According to ωB97M-V//ωB97X-D3(BJ), the gas-phase insertion pathway from WOF4 + SiH2 to WO(SiH2F)F3 (remark: this method missed its lab check on transition metals' reaction enthalpies) has a heat of reaction ΔH at 298 K of -216.0 kJ mol⁻¹, a Gibbs free energy of the products relative to the reactants at 100 °C and 1 bar of -165.6 kJ mol⁻¹, a Gibbs free energy of the products relative to the reactants at 200 °C and 1 bar of -151.5 kJ mol⁻¹, a Gibbs free energy of the products relative to the reactants at 300 °C and 1 bar of -137.5 kJ mol⁻¹ and a Gibbs free energy of the products relative to the reactants at 400 °C and 1 bar of -123.5 kJ mol⁻¹.

At the B2GP-PLYP-D3(BJ)//ωB97X-D3(BJ) level, the gas-phase dissociative ionization e⁻ + Si(NH2)(NMe2) → Si(NH2) + NMe2⁺ + 2 e⁻ (remark: not checked against measurements; a ground state's spin is unsure; the ion is taken intact, though it has a lower isomer) shows a thermochemical threshold at 0 K of 12.55 eV.

According to PW6B95-D3(BJ)//ωB97X-D3(BJ), an intermediate species in the vapor-phase ligand exchange of HfCl4 with AlH3 producing HfHCl3 and AlH2Cl (singlet, both breaking and forming bonds present) (remark: not checked against measurements) has an enthalpy relative to the separated reactants at 298 K of -110.8 kJ mol⁻¹.

According to r²SCAN, an O atom (bonded to 3 Ga and 1 Zn; 3.05 Å from the defect) at an O vacancy (charge +2; the missing O was bonded to 1 In and 2 Ga; nearest metals In at 1.8 Å, Ga at 2.1 Å, Ga at 2.9 Å, Zn at 3.2 Å and Ga at 3.3 Å) in a-InGaZnO (In:Ga:Zn = 1:2:1) (remark: such values missed their lab check; a learned potential made the glass) has a ¹⁷O quadrupole coupling constant (C_Q) of 3.93 MHz and an asymmetry parameter of the nuclear quadrupole interaction of 0.56.

According to dielectric-dependent range-separated hybrid r2SCAN, Al-for-W substitution in a freestanding 2H-phase WSe2 monolayer (remark: such values missed their lab check) has a (-1/-2) level relative to the valence band maximum of 2.24 eV, a (-1/-2) level's depth below the conduction band minimum of 0.33 eV and an absolute (-1/-2) transition level (vacuum level = 0) of -3.52 eV.

At the RPBE//rev-vdW-DF2 level, the dissociation of adsorbed AlF3 into adsorbed AlF2 and F on Mo(110) (remark: this method puts whole depositions too far uphill) shows a reaction energy with each species adsorbed separately of 0.48 eV.

According to harmonic transition-state theory on r2SCAN+rVV10//rev-vdW-DF2, Ru(0001): BH2OC(CF3)(CHC(CF3)(O))* -> BHOC(CF3)(CHC(CF3)(O))* + H* (remark: the same calculation in rev-vdW-DF2 missed its lab check on barriers; DFT didn't follow the whole path) has a decadic logarithm of the forward rate coefficient in s⁻¹ at 200 °C of 11.7, a decadic logarithm of the forward rate coefficient in s⁻¹ at 300 °C of 11.9, a decadic logarithm of the forward rate coefficient in s⁻¹ at 400 °C of 12.0, a log₁₀(k_−1/s⁻¹), reverse step, per site with θ = 1 for each reacting adsorbate, T = 300 °C of 8.7 and a log10 γ at 300 °C, γ = reaction probability per gas-surface collision of 0.0.

At the HSE06 on r2SCAN geometries level, a Ga atom (bonded to 5 O; to 4 O without the defect; 3.61 Å from the defect) at interstitial H (charge -1; as a hydroxyl; nearest metals Ga at 2.4 Å, Ga at 2.4 Å, Ga at 2.8 Å, Ga at 3.0 Å and Ga at 3.3 Å) in Ga2O3 in the amorphous phase (remark: such values missed their lab check; a learned potential made the glass; metals trap two of the electrons, and in HSE06 such forms are almost never as stable as charge +1; includes a lasting rearrangement of the glass) shows a ⁷¹Ga NMR quadrupolar coupling parameter C_Q of 12.7 MHz.